LDA predicts that HfO₂ in the tetragonal P42/nmc phase with 3.12% strontium and 3.12% molybdenum substitution on the cation sublattice (relaxed lattice parameters and positions (zero stress), one Hf₃₀SrMoO₆₄ SQS, no configurational averaging) (remark: not checked against measurements; the tetragonal cell is distorted, and is tetragonal only on average) has a shortest pseudocubic lattice parameter of 5.018 angstrom, an intermediate pseudocubic lattice parameter of 5.035 angstrom and a max(a_pc, b_pc, c_pc) of 5.116 angstrom. r²SCAN+rVV10 gives Y/P co-substituted HfO₂ (monoclinic, P21/c) with cation fractions of 6.25% and 6.25%, respectively (relaxed lattice parameters and positions (zero stress), one Hf₂₈Y₂P₂O₆₄ SQS, no configurational averaging) (remark: not checked against measurements) a shortest pseudocubic lattice parameter of 5.146 angstrom, an intermediate pseudocubic lattice parameter of 5.150 angstrom and a max(a_pc, b_pc, c_pc) of 5.348 angstrom. r2SCAN gives Er:HfO₂ in the non-polar Pbcn phase, with Er on 6.25% of cation sites and compensating V_O on 1.56% of O sites (in-plane cell vectors of the polar phase's (001) plane scaled by -2% biaxial strain, own orientation of lowest energy, one special quasi-random Hf₃₀Er₂O₆₃ cell) (remark: not checked against measurements) a shortest pseudocubic lattice parameter of 4.943 angstrom, an intermediate pseudocubic lattice parameter of 5.155 angstrom and a max(a_pc, b_pc, c_pc) of 5.737 angstrom. LDA predicts that Hf₀.₅Zr₀.₅O₂ in the tetragonal P42/nmc phase with 3.12% aluminum and 3.12% phosphorus substitution on the cation sublattice (relaxed lattice parameters and positions (zero stress), one Hf₁₅Zr₁₅AlPO₆₄ SQS, no configurational averaging) (remark: not checked against measurements; the tetragonal cell is distorted, and is tetragonal only on average) has a shortest pseudocubic lattice parameter of 5.009 angstrom, an intermediate pseudocubic lattice parameter of 5.014 angstrom and a max(a_pc, b_pc, c_pc) of 5.097 angstrom. r²SCAN+rVV10 gives antipolar orthorhombic (Pbca) ZrO2 with La on 12.5% of the cation sites and compensating vacancies on 3.12% of the O sites (clamped to the polar phase's (001) plane at -2% biaxial strain, in its own lowest orientation, one quasi-random Zr28La4O62 cell) (remark: not checked against measurements) a shortest pseudocubic lattice parameter of 5.037 angstrom, an intermediate pseudocubic lattice parameter of 5.169 angstrom and a max(a_pc, b_pc, c_pc) of 5.330 angstrom. PBEsol predicts that antipolar orthorhombic (Pbca) HfO₂ co-doped with 9.38 cat.% Ga and 9.38 cat.% V (relaxed lattice parameters and positions (zero stress), one Hf₂₆Ga₃V₃O₆₄ SQS, no configurational averaging) (remark: not checked against measurements) has a shortest pseudocubic lattice parameter of 4.943 angstrom, an intermediate pseudocubic lattice parameter of 5.009 angstrom and a max(a_pc, b_pc, c_pc) of 5.173 angstrom. r2SCAN gives Nd:HfO₂ in the non-polar Pbcn phase, with Nd on 6.25% of cation sites and compensating V_O on 1.56% of O sites (in-plane cell vectors of the polar phase's (001) plane scaled by -2% biaxial strain, own orientation of lowest energy, one special quasi-random Hf₃₀Nd₂O₆₃ cell) (remark: not checked against measurements) a shortest pseudocubic lattice parameter of 4.953 angstrom, an intermediate pseudocubic lattice parameter of 5.169 angstrom and a max(a_pc, b_pc, c_pc) of 5.738 angstrom. r²SCAN+rVV10 predicts that polar orthorhombic (Pca21) Hf₀.₅Zr₀.₅O₂ (in-plane cell vectors of the polar phase's (101) plane scaled by -2% biaxial strain, own orientation of lowest energy, one special quasi-random Hf₁₆Zr₁₆O₆₄ cell) (remark: not checked against measurements) has a shortest pseudocubic lattice parameter of 4.939 angstrom, an intermediate pseudocubic lattice parameter of 5.055 angstrom and a max(a_pc, b_pc, c_pc) of 5.249 angstrom. PBEsol predicts that Hf₀.₅Zr₀.₅O₂ in the tetragonal P42/nmc phase with 9.38% scandium and 9.38% phosphorus substitution on the cation sublattice (relaxed lattice parameters and positions (zero stress), one Hf₁₃Zr₁₃Sc₃P₃O₆₄ SQS, no configurational averaging) (remark: not checked against measurements; the tetragonal cell is distorted, and is tetragonal only on average) has a shortest pseudocubic lattice parameter of 5.023 angstrom, an intermediate pseudocubic lattice parameter of 5.105 angstrom and a max(a_pc, b_pc, c_pc) of 5.160 angstrom. HSE06 gives La/P co-substituted HfO₂ (monoclinic, P21/c) with cation fractions of 3.12% and 3.12%, respectively (relaxed lattice parameters and positions (zero stress), one Hf₃₀LaPO₆₄ SQS, no configurational averaging) (remark: not checked against measurements) a shortest pseudocubic lattice parameter of 5.152 angstrom, an intermediate pseudocubic lattice parameter of 5.173 angstrom and a max(a_pc, b_pc, c_pc) of 5.371 angstrom. r²SCAN+rVV10 predicts that antipolar orthorhombic (Pbca) ZrO2 with Zn on 6.25% of the cation sites and Mo on 6.25% of the cation sites (stress-free, one quasi-random Zr28Zn2Mo2O64 cell) (remark: not checked against measurements) has a shortest pseudocubic lattice parameter of 5.009 angstrom, an intermediate pseudocubic lattice parameter of 5.071 angstrom and a max(a_pc, b_pc, c_pc) of 5.236 angstrom. PBEsol gives tetragonal (P42/nmc) Hf0.5Zr0.5O2 with Sr on 6.25% of the cation sites and Nb on 12.5% of the cation sites (stress-free, one quasi-random Hf13Zr13Nb4Sr2O64 cell) (remark: not checked against measurements; the tetragonal cell is distorted, and is tetragonal only on average) a shortest pseudocubic lattice parameter of 5.079 angstrom, an intermediate pseudocubic lattice parameter of 5.100 angstrom and a max(a_pc, b_pc, c_pc) of 5.290 angstrom.